DFT results

| Formula | Symmetry | Case | Method | Result |
|---|---|---|---|---|
| orthorhombic SrI2 | Pnma | uniaxial strain ε = +0.75% along [100] | PBE | longest distance from Sr to its first shell of neighbours 3.534 Å; mean transverse strain -0.204 % |
| orthorhombic Zr2SrBaO6 | Pmm2 | - | PBEsol | longest distance from Sr to its first shell of neighbours 3.172 Å |